Formula & Space group & Case & Theory & Calculated bandgap [eV] \\
\hline
Mn2Fe5Co(11-20) slab & P3m1, no. 156 & film thickness 4.9 Å & HISS & 0.00 \\